First-principles data

| Formula | Symmetry | Case | Functional | Remark | Result |
|---|---|---|---|---|---|
| trigonal VSeTe | P3̄m1, #164 | 2D slab, 1L | PBE+D3(BJ) | - | largest atomic spin magnetic moment 0.906 Bohr magnetons |
| beta-silver(I) telluride | - | neutral Ag-site vacancy (8-fold site), 24 atoms per supercell | optB88-vdW | - | D(E) averaged from about 0.4 eV below to about 0.4 eV above EF 0.306 states/eV per atom |
| rocksalt titanium mononitride | - | (001)-oriented surface, 12.7 Å thick layer | r²SCAN | - | D(E) averaged from about 0.2 eV below to about 0.2 eV above EF 0.359 states/eV per atom |
| rhombohedral ordered Mg₀.₅Zn₀.₅SnO₃ | R3, #146 | Sb at the Sn position (site 2 of 2), 1 in every 8 substituted | GGA-PBEsol | doubtful: it includes the strain energy of another functional's geometry | energy of substitution 1.83 eV |